* tetragonal ScTaFeCo(110) surface (space group P4mm), 4.3 Å thick film: GGA-PBE mean distance to the closest neighbouring atom 2.439 Å, vertical distance between the film's topmost and bottommost nuclei 2.429 Å, shortest interatomic distance d_min 2.367 Å